r²SCAN run on monoclinic Ta4NbW [C2/m], +1.6% biaxial strain in (010), no Poisson relaxation finished: mean distance to the nearest neighbour = 2.824 Å, shortest distance from Nb to its first shell of neighbours = 2.861 Å, longest distance from Nb to its first shell of neighbours = 2.871 Å